## Pt2B (P-3m1), (0001) surface
vdW-DF-cx results
γ_surf: 1.85 J/m2

## trigonal MgCaSrBaSi2O8 (10-10) surface (P3m1, no. 156)
r²SCAN results
γ_surf: 1.19 J/m2

## monoclinic Mo2Na2O7 (021) surface (C2/m, no. 12)
GGA-PBEsol results
γ_surf: 0.27 J/m2

## GeSiS3 (P21/c), (010) surface
r²SCAN results
γ_surf: 0.06 J/m2

## monoclinic Au3Ba10I17 (001) surface (P2_1/m, no. 11), another cut of the same face
r²SCAN+rVV10 results
γ_surf: 0.39 J/m2

## tetragonal RuZr5N3 (111) surface (P4/mmm, no. 123)
r²SCAN results
γ_surf: 1.80 J/m2

## cubic SnCa3Te4 (110) surface (Pm-3m, no. 221)
r²SCAN results
γ_surf: 0.44 J/m2

## rhombohedral AlCoFe3Si3 (11-20) surface (R3, no. 146)
r²SCAN results
γ_surf: 2.23 J/m2

## hexagonal BeTiSi (11-28) surface (P6_3/mmc, no. 194)
r²SCAN results
γ_surf: 2.09 J/m2

## rhombohedral Al2Fe3MnWV (01-18) surface (R3m, no. 160), nonmagnetic calculation
r²SCAN results
γ_surf: 3.27 J/m2

## HgMoO4 (C2/c), (110) surface
r²SCAN+U results
γ_surf: 0.45 J/m2

## tetragonal Mo2W2Ta (105) surface (I4/mmm, no. 139)
r²SCAN results
γ_surf: 3.26 J/m2

## triclinic CoMn15Ca8P16 (001) surface (P1, no. 1)
r²SCAN results
remark: may be polar
γ_surf: 1.61 J/m2

## hexagonal Ta7B2C6 (0001) surface (P6_3/mmc, no. 194)
r²SCAN results
γ_surf: 2.94 J/m2

## K3Sr2Ca2Bi3F20 (Cmmm), (151) surface
r²SCAN results
γ_surf: 0.32 J/m2

## orthorhombic Hf2Pb3O10 (210) surface (Pbcn, no. 60)
r²SCAN results
γ_surf: 1.31 J/m2